adsorbed TiCl4 on bare Rh(111), coverage 1.01 per nm², intact by r2SCAN+rVV10 → shortest bond from adsorbate Cl to surface Rh 2.46 Å, shortest bond from adsorbate Ti to surface Rh 2.12 Å, largest change in Ti-Cl bond length on adsorption 0.283 Å